DFT results

Sc3Pd2Al2Ga2 in Pm by hybrid DFT (HSE06) -> density of states within about 0.4 eV of the Fermi level 0.445 states/eV per atom